Calculated properties

[r²SCAN] NbFeNi2 (I4/mmm): average atomic basin volume of niobium from Bader analysis = 12.8 Å^3, average atomic basin volume of iron from Bader analysis = 11.7 Å^3, average atomic basin volume of nickel from Bader analysis = 12.6 Å^3
[r2SCAN+U] Co2(AsO4)Cl (P21/m): average atomic basin volume of cobalt from Bader analysis = 9.7 Å^3, average atomic basin volume of arsenic from Bader analysis = 7.8 Å^3, average atomic basin volume of oxygen from Bader analysis = 14.9 Å^3, average atomic basin volume of chlorine from Bader analysis = 25.3 Å^3
[r²SCAN] Sm2Ru2O7 (Fd-3m): average atomic basin volume of samarium from Bader analysis = 14.6 Å^3, average atomic basin volume of ruthenium from Bader analysis = 11.2 Å^3, average atomic basin volume of oxygen from Bader analysis = 12.1 Å^3
[r²SCAN] La3EuZr4O14 (R-3m): average atomic basin volume of lanthanum from Bader analysis = 18.1 Å^3, average atomic basin volume of europium from Bader analysis = 15.6 Å^3, average atomic basin volume of zirconium from Bader analysis = 10.1 Å^3, average atomic basin volume of oxygen from Bader analysis = 14.4 Å^3
[r²SCAN] Mg3Rh13 (Amm2): average atomic basin volume of magnesium from Bader analysis = 5.2 Å^3, average atomic basin volume of rhodium from Bader analysis = 16.2 Å^3
[r²SCAN] Sc2Mg5In (Amm2): average atomic basin volume of scandium from Bader analysis = 16.8 Å^3, average atomic basin volume of magnesium from Bader analysis = 15.9 Å^3, average atomic basin volume of indium from Bader analysis = 47.5 Å^3
[r²SCAN] Bi(CO3)F (P-62m): average atomic basin volume of bismuth from Bader analysis = 15.9 Å^3, average atomic basin volume of carbon from Bader analysis = 3.0 Å^3, average atomic basin volume of oxygen from Bader analysis = 13.2 Å^3, average atomic basin volume of fluorine from Bader analysis = 12.1 Å^3
[r²SCAN] Y2In3 (Cmce): average atomic basin volume of yttrium from Bader analysis = 19.4 Å^3, average atomic basin volume of indium from Bader analysis = 31.9 Å^3
[r²SCAN] RbPt3 (Pmmn): average atomic basin volume of rubidium from Bader analysis = 30.9 Å^3, average atomic basin volume of platinum from Bader analysis = 25.3 Å^3
[r²SCAN] Ca3AgZn (P21/m): average atomic basin volume of calcium from Bader analysis = 18.3 Å^3, average atomic basin volume of silver from Bader analysis = 55.2 Å^3, average atomic basin volume of zinc from Bader analysis = 35.9 Å^3
[r²SCAN] Sc2MgPt2 (Immm): average atomic basin volume of scandium from Bader analysis = 11.6 Å^3, average atomic basin volume of magnesium from Bader analysis = 6.4 Å^3, average atomic basin volume of platinum from Bader analysis = 32.3 Å^3
[r²SCAN] Mg2NiSn2 (C2/m): average atomic basin volume of magnesium from Bader analysis = 7.3 Å^3, average atomic basin volume of nickel from Bader analysis = 22.2 Å^3, average atomic basin volume of tin from Bader analysis = 33.4 Å^3
[r2SCAN+rVV10] Fr2AgBr4 (I4/mmm): average atomic basin volume of francium from Bader analysis = 43.1 Å^3, average atomic basin volume of silver from Bader analysis = 17.2 Å^3, average atomic basin volume of bromine from Bader analysis = 37.3 Å^3
[r²SCAN] Sc3MnGa2 (Cmmm): average atomic basin volume of scandium from Bader analysis = 12.4 Å^3, average atomic basin volume of manganese from Bader analysis = 23.2 Å^3, average atomic basin volume of gallium from Bader analysis = 26.5 Å^3
[r2SCAN+rVV10] CaCuCrTe3 (P21/m): average atomic basin volume of calcium from Bader analysis = 14.6 Å^3, average atomic basin volume of copper from Bader analysis = 14.4 Å^3, average atomic basin volume of chromium from Bader analysis = 12.3 Å^3, average atomic basin volume of tellurium from Bader analysis = 36.2 Å^3
[r²SCAN] Sc5CoPt4 (P4/mmm): average atomic basin volume of scandium from Bader analysis = 10.2 Å^3, average atomic basin volume of cobalt from Bader analysis = 21.0 Å^3, average atomic basin volume of platinum from Bader analysis = 25.3 Å^3
[r²SCAN] Sr5Sn3F (I4/mcm): average atomic basin volume of strontium from Bader analysis = 22.4 Å^3, average atomic basin volume of tin from Bader analysis = 56.0 Å^3, average atomic basin volume of fluorine from Bader analysis = 16.6 Å^3
[r²SCAN] BaAgZn2 (Cmcm): average atomic basin volume of barium from Bader analysis = 30.2 Å^3, average atomic basin volume of silver from Bader analysis = 23.6 Å^3, average atomic basin volume of zinc from Bader analysis = 23.3 Å^3
[r²SCAN] HfCoRh4Zn2 (P4/mmm): average atomic basin volume of hafnium from Bader analysis = 11.8 Å^3, average atomic basin volume of cobalt from Bader analysis = 10.8 Å^3, average atomic basin volume of rhodium from Bader analysis = 17.0 Å^3, average atomic basin volume of zinc from Bader analysis = 11.1 Å^3
[r2SCAN+rVV10] TlGaZrBr6 (P-31c): average atomic basin volume of thallium from Bader analysis = 32.8 Å^3, average atomic basin volume of gallium from Bader analysis = 22.8 Å^3, average atomic basin volume of zirconium from Bader analysis = 12.9 Å^3, average atomic basin volume of bromine from Bader analysis = 39.5 Å^3
[r²SCAN] Li4PbSnO6 (C2): average atomic basin volume of lithium from Bader analysis = 3.2 Å^3, average atomic basin volume of lead from Bader analysis = 13.2 Å^3, average atomic basin volume of tin from Bader analysis = 9.7 Å^3, average atomic basin volume of oxygen from Bader analysis = 14.8 Å^3
[r²SCAN] LaNi2 (P6/mmm): average atomic basin volume of lanthanum from Bader analysis = 21.8 Å^3, average atomic basin volume of nickel from Bader analysis = 17.8 Å^3
[r²SCAN] Hf9In2Ga (P4/mmm): average atomic basin volume of hafnium from Bader analysis = 19.6 Å^3, average atomic basin volume of indium from Bader analysis = 26.0 Å^3, average atomic basin volume of gallium from Bader analysis = 23.0 Å^3
[r²SCAN] Mg2Pd9Te (P4/mmm): average atomic basin volume of magnesium from Bader analysis = 5.4 Å^3, average atomic basin volume of palladium from Bader analysis = 17.6 Å^3, average atomic basin volume of tellurium from Bader analysis = 18.4 Å^3
[r²SCAN] Ba2CuAu3Al4 (P-4m2): average atomic basin volume of barium from Bader analysis = 25.2 Å^3, average atomic basin volume of copper from Bader analysis = 21.6 Å^3, average atomic basin volume of gold from Bader analysis = 34.2 Å^3, average atomic basin volume of aluminum from Bader analysis = 12.0 Å^3
[r2SCAN+rVV10] Rb3LaEr2Te6 (C2/m): average atomic basin volume of rubidium from Bader analysis = 29.8 Å^3, average atomic basin volume of lanthanum from Bader analysis = 23.6 Å^3, average atomic basin volume of erbium from Bader analysis = 17.3 Å^3, average atomic basin volume of tellurium from Bader analysis = 50.4 Å^3
[r2SCAN+rVV10] Tl2HgPaI6 (R3): average atomic basin volume of thallium from Bader analysis = 32.9 Å^3, average atomic basin volume of mercury from Bader analysis = 46.6 Å^3, average atomic basin volume of protactinium from Bader analysis = 22.4 Å^3, average atomic basin volume of iodine from Bader analysis = 52.2 Å^3
[r²SCAN] K2NaBrF2 (P4/mmm): average atomic basin volume of potassium from Bader analysis = 20.1 Å^3, average atomic basin volume of sodium from Bader analysis = 8.4 Å^3, average atomic basin volume of bromine from Bader analysis = 45.5 Å^3, average atomic basin volume of fluorine from Bader analysis = 16.6 Å^3
[r2SCAN+rVV10] Ag3SbSe4 (I-42m): average atomic basin volume of silver from Bader analysis = 23.7 Å^3, average atomic basin volume of antimony from Bader analysis = 23.6 Å^3, average atomic basin volume of selenium from Bader analysis = 30.6 Å^3
[r²SCAN] Ag2TiSiO5 (P4/nmm): average atomic basin volume of silver from Bader analysis = 18.1 Å^3, average atomic basin volume of titanium from Bader analysis = 7.7 Å^3, average atomic basin volume of silicon from Bader analysis = 2.8 Å^3, average atomic basin volume of oxygen from Bader analysis = 13.6 Å^3
[r²SCAN] CsKPbO3 (Cmcm): average atomic basin volume of cesium from Bader analysis = 37.4 Å^3, average atomic basin volume of potassium from Bader analysis = 19.1 Å^3, average atomic basin volume of lead from Bader analysis = 16.7 Å^3, average atomic basin volume of oxygen from Bader analysis = 18.1 Å^3
[r²SCAN] Ir3PtGe4 (Pm): average atomic basin volume of iridium from Bader analysis = 18.6 Å^3, average atomic basin volume of platinum from Bader analysis = 19.0 Å^3, average atomic basin volume of germanium from Bader analysis = 12.9 Å^3